DFT results

crystal, case, method, remark, result
zircon-type hafnium silicate, substitutional gold impurity at the hafnium site, DFT (r2SCAN), -, "shortest Au–O bond length, q = -1 2.05 Å; off-center displacement of Au (charge state -1) 0.07 Å; shortest Au–O bond length, q = -2 2.18 Å; off-center displacement of Au (charge state -2) 0.01 Å; shortest Au–O bond length, q = -3 2.27 Å; off-center displacement of Au (charge state -3) 0.02 Å"
cubic perovskite strontium titanate, substitutional gold impurity at the strontium site, DD-RSH-CAM, this charge state isn't settled, "shortest Au–O bond length, q = +3 1.97 Å; off-center displacement of Au (charge state +3) 0.67 Å; shortest Au–O bond length, q = +1 1.97 Å; off-center displacement of Au (charge state +1) 1.48 Å; shortest Au–O bond length, q = -1 2.73 Å; off-center displacement of Au (charge state -1) 0.03 Å"